First-principles data

compound	symmetry	theory	remark	excess enthalpy over a mechanical mixture of P3m1 GeSiCSn and P3m1 TiSiCSn [meV per atom]
TiGeSi2C2Sn2	P3m1	revPBE	doubtful: it includes the strain energy of another functional's geometry	29.26